First-principles data

At the r²SCAN ΔSCF level, a Ga atom (neighbours O at 1.88, 1.92, 1.94, 1.95 and 1.96 Å; nearest metal Zn at 2.80 Å) in low-density amorphous InGaZnO4 (5.24 g/cm³) (quenched structure 2, no defects) (remark: not checked against measurements; a learned potential made the glass) shows a core-level Ga 2p binding-energy shift (relative to its element's mean in the defect-free film) of -0.52 eV.
According to r²SCAN ΔSCF, a Ga atom (with a share of the trapped electrons; neighbours O at 1.93, 1.93 and 1.94 Å; nearest metal Ga at 2.46 Å; 1.14 Å from the defect) at an O vacancy (charge 0; the missing O was bonded to 3 Ga; nearest metals Ga at 1.1 Å, Ga at 1.7 Å, Ga at 2.6 Å, Ga at 3.1 Å and Ga at 3.5 Å) in a-Ga2O3 (remark: not checked against measurements; a learned potential made the glass) has a core-level Ga 2p binding-energy shift (relative to its element's mean in the defect-free film) of 0.03 eV.